First-principles data

formula; symmetry; system; theory; remark; result
Sc6Bi2PS3; C2/m; -; rev-vdW-DF2; -; electronic density of states near the Fermi level (within about 0.4 eV) 0.458 states/eV per atom
CrC4; P4/mnc; -; SCAN+rVV10; -; "electronic density of states near the Fermi level (within about 0.4 eV) 0.298 states/eV per atom; DOS spin polarization near E_F 45.98 %; maximum local spin moment 2.935 μB"
In₅Ga₂As₃Bi₄; R3m; constrained to the In₅Ga₂As₃Sb₄ lattice; r2SCAN; -; electronic density of states near the Fermi level (within about 0.4 eV) 0.092 states/eV per atom
Sc4Nb4Sn3Ge; I4mm; -; vdW-DF3-opt1; -; electronic density of states near the Fermi level (within about 0.4 eV) 0.800 states/eV per atom
AuInPd; F4̄3m; -; OFR2; -; electronic density of states near the Fermi level (within about 0.4 eV) 0.446 states/eV per atom
Ta₂HfNbC₂; P1̄; -; HSE06; doubtful: this method may have relaxed the cell to another structure than the given one; electronic density of states near the Fermi level (within about 0.4 eV) 0.402 states/eV per atom
IrRhPt10; C2/m; +1.5% biaxial strain in the (001) plane; PBEsol; -; "electronic density of states near the Fermi level (within about 0.4 eV) 1.514 states/eV per atom; strain energy E_s 6.111 meV/atom; average in-plane normal stress (+ tensile, − compressive) 4.218 GPa"
TaNbPt₄Al₆; I4/mmm; -; PBEsol+SOC; -; electronic density of states near the Fermi level (within about 0.4 eV) 0.349 states/eV per atom
Nb₅W; Cmmm; -; PBEsol; -; electronic density of states near the Fermi level (within about 0.4 eV) 1.194 states/eV per atom
BaSrPt₂Ge₆; Amm2; -; OFR2; -; electronic density of states near the Fermi level (within about 0.4 eV) 0.328 states/eV per atom
ZrTi₃Se₈; R3̄m; -; r2SCAN+rVV10; -; electronic density of states near the Fermi level (within about 0.4 eV) 0.218 states/eV per atom
Hf2Ti2AsSb; I4mm; -; HSE06; -; electronic density of states near the Fermi level (within about 0.4 eV) 0.435 states/eV per atom
Mg₂LaY₃; P4/mmm; -; LDA; -; electronic density of states near the Fermi level (within about 0.4 eV) 1.216 states/eV per atom
CrS2; P-3m1; -; rVV10; -; "electronic density of states near the Fermi level (within about 0.4 eV) 0.664 states/eV per atom; DOS spin polarization near E_F 81.65 %; maximum zone-centre phonon frequency ω_max of the modelled cell 322.2 cm-1; maximum local spin moment 2.297 μB"
NiAl₂; Fm3̄m; -; LDA; -; "electronic density of states near the Fermi level (within about 0.4 eV) 0.439 states/eV per atom; maximum zone-centre phonon frequency ω_max of the modelled cell 344.4 cm-1"
Ir6Zn3ZrAl2; Immm; -0.75% biaxial strain in the (100) plane; BLYP; -; electronic density of states near the Fermi level (within about 0.4 eV) 0.237 states/eV per atom
W₃VGeSi₇; P4mm; -; PBEsol; -; "electronic density of states near the Fermi level (within about 0.4 eV) 0.233 states/eV per atom; G_VRH 179.3 GPa; VRH Young's modulus 420.5 GPa; C11 378.7 GPa; C12 146.8 GPa; C13 95.62 GPa"
NiAs-type IrSn; -; -; AM05; -; electronic density of states near the Fermi level (within about 0.4 eV) 0.456 states/eV per atom
In₅B₂Sb₇; I4̄m2; -; SG4; -; electronic density of states near the Fermi level (within about 0.4 eV) 0.166 states/eV per atom
TaSTe; F4̄3m; -; LDA; -; electronic density of states near the Fermi level (within about 0.4 eV) 0.689 states/eV per atom
Nb₃CN₂; Amm2; -; optPBE-vdW; -; electronic density of states near the Fermi level (within about 0.4 eV) 0.293 states/eV per atom
Pd₉Al₂Cd; P3̄m1; -; WC; -; electronic density of states near the Fermi level (within about 0.4 eV) 0.819 states/eV per atom
PdPtAg₂; F222; -; optB86b-vdW; -; electronic density of states near the Fermi level (within about 0.4 eV) 0.787 states/eV per atom
Zr3TiTe8; R-3m; -; rVV10; doubtful; electronic density of states near the Fermi level (within about 0.4 eV) 0.402 states/eV per atom
VW; Cmmm; -; PBEsol; -; "electronic density of states near the Fermi level (within about 0.4 eV) 0.918 states/eV per atom; maximum zone-centre phonon frequency ω_max of the modelled cell 315.9 cm-1"
Y₄Co₄InGa; C2/m; -; LDA; -; "electronic density of states near the Fermi level (within about 0.4 eV) 1.043 states/eV per atom; DOS spin polarization near E_F -2.36 %; maximum local spin moment 0.085 μB"
ZrV₅Au₂; P4̄m2; -; HSE06; -; "electronic density of states near the Fermi level (within about 0.4 eV) 0.797 states/eV per atom; maximum zone-centre phonon frequency ω_max of the modelled cell 315.2 cm-1; energy relative to the composition-weighted average of V₃Au and Zr₃Au in their Pm3̄n forms 84.83 meV/atom"
WHf3S8; P-6m2; -; HLE17; -; electronic density of states near the Fermi level (within about 0.4 eV) 0.321 states/eV per atom
ZrTiMo₂S₈; Cm; -; M11-L; -; electronic density of states near the Fermi level (within about 0.4 eV) 0.538 states/eV per atom
Sc3AlO; Pm-3m; -; r2SCAN; -; electronic density of states near the Fermi level (within about 0.4 eV) 0.654 states/eV per atom
vanadium(III) oxide bromide; Pmmn; -; LDA; -; "electronic density of states near the Fermi level (within about 0.4 eV) 0.809 states/eV per atom; DOS spin polarization near E_F 99.90 %; maximum local spin moment 2.119 μB"
CuPb₂As₃; Cc; +3% biaxial strain parallel to (010), zero out-of-plane strain; r2SCAN+SOC; -; electronic density of states near the Fermi level (within about 0.4 eV) 0.257 states/eV per atom